CoRuZrGe in F-43m | TM | calculated band-gap energy: 0.00 eV
AgGaP2Se6 in P-31c, +0.5% biaxial strain in the (0001) plane | r²SCAN+D3(BJ) | calculated band-gap energy: 0.78 eV [experiment: unstrained AgGaP2Se6 (α, orthorhombic, Pbca): band gap = 2.6 eV]
C4H8Cl2N8Zn in P21/c | r²SCAN+rVV10 (remark: doubtful) | effective mass of electrons: 2.66 m_e
NbS2, isolated sheet, uniaxial strain of +1% in the sheet plane, transverse to the shortest primitive vector | PBEsol (remark: without LO-TO splitting) | ω_max(Γ): 402 cm^-1